{"formula": "hydroxylated monoclinic HfO2(001), with 7.6 bridging OH per nm²", "case": "Hf atom (in Cl2Hf; bonded to 2 Cl, and to 3 O of the surface) of the adsorbed product of the step O-H* + O-HfCl3* → (O)2HfCl2* + HCl (earlier: HfCl4 binds at O-H and loses Cl as HCl), coverage 0.95 per nm²", "xc": "HSE06 ΔSCF on r2SCAN+rVV10 geometries", "remark": "its lab check passed, but had no case like this; its calibration, in a metal, may not carry over; the product may have lower forms; less sure for a transition metal in a compound", "Hf 4f7/2 core ionization energy (relative to the vacuum level of the surface with no adsorbate, calibrated using one experimental peak) [eV]": 21.65}